[r²SCAN+rVV10] AsH3 adsorbed on GaN(0001), with OH on three in four of the top Ga atoms and H2O on the rest, coverage 0.95 per nm², intact (remark: the slab has an unscreened polarization field; the surface is metastable, as it has a lower form): shortest nonbonded distance from adsorbate As to surface H = 2.85 Å, largest change in As-H bond length on adsorption = 0.003 Å